Ta<sub>Hf</sub> in ferroelectric orthorhombic hafnia (charge 0, spin 1/2, about C1 symmetry, nucleus: O with 3 Hf at 2.03 to 2.14 Å, 3.47 Å from the atom with the most spin) was studied in r²SCAN on HSE06 geometries (remark: the electron may be partly the host's own), where its nuclear quadrupole coupling constant of ¹⁷O equals 1.68 MHz and its net unpaired spin inside the atomic Voronoi polyhedron equals 0.011 electrons.